- Zn4In15GaO4N16 (P1), (100) surface: r2SCAN+rVV10 surface energy γ 1.36 J/m2